Computed values

- amorphous InGaZnO4 of low density (5.53 g/cm³), O atom (bonded to 1 Ga and 2 Zn; 2.59 Å from the defect) at an O vacancy (charge 0; the missing O was bonded to 1 In, 1 Ga and 1 Zn; nearest metals Ga at 1.6 Å, In at 1.8 Å, Zn at 1.9 Å, Zn at 3.1 Å and Zn at 3.1 Å): r2SCAN meta-GGA (remark: not checked against measurements; a learned potential made the glass; includes a lasting rearrangement of the glass; with the core hole its sign may differ) initial-state O 1s binding-energy shift (relative to its element's mean in the defect-free film) -0.23 eV, initial-state O 1s binding-energy shift (relative to the same atom without the defect) 0.06 eV